Computed values

Formula, Symmetry, System, Method, Result
Cd2ZnTe2Se, Cmc21, -, r2SCAN and r2SCAN+rVV10, static dielectric constant ε_0 10.2
gold monosulfide, C2/m, at 300 K, r2SCAN+rVV10, frequency at which the normalised accumulated lattice thermal conductivity reaches 50% 90 1/cm; frequency at which the normalised accumulated lattice thermal conductivity reaches 90% 136 1/cm
KGe3As3, Pnma, at 600 K, r2SCAN+rVV10, κ_ph ∥ a 0.66 W/m-K; lattice thermal conductivity along [010] 2.6 W/m-K; lattice part of the thermal conductivity along c 0.27 W/m-K
diamond cubic tin, -, at 300 K, r²SCAN, frequency at which the normalised accumulated lattice thermal conductivity reaches 50% 28 1/cm; frequency at which the normalised accumulated lattice thermal conductivity reaches 90% 68 1/cm